First-principles data

With PBEsol, we obtain for Ti<sub>2</sub>NbMoN<sub>2</sub> in P4mm, #99 (remark: doubtful: the cells may differ in a second way, such as a distortion that only some of them made, so their differences needn't come from the stated change) a ΔH<sub>mix</sub> relative to TiMoN (P4/nmm) and TiNbN (P4/nmm) of 40.39 meV atom⁻¹. Calculations on Ti<sub>4</sub>NbMo<sub>3</sub>N<sub>4</sub> in I4mm, #107 with PBEsol (remark: doubtful: the cells may differ in a second way, such as a distortion that only some of them made, so their differences needn't come from the stated change) yield a ΔH<sub>mix</sub> relative to TiMoN (P4/nmm) and TiNbN (P4/nmm) of 25.12 meV atom⁻¹.